Computed values

Q: What does DD-PBE0 give for a substitutional fluorine impurity (F_O) in amorphous InGaZnO<sub>4</sub> (Fermi level at the conduction band edge, reference states ½F<sub>2</sub> and ½O<sub>2</sub>, oxygen site with original nearest neighbors Zn (1.91 Å) and In (2.09, 2.18, 2.27 Å)) (remark: a learned potential made the glass; not checked against measurements; one site in one model)?
A: The formation energy (charge +1) is -0.03 eV and the formation energy (charge -1) is 0.05 eV.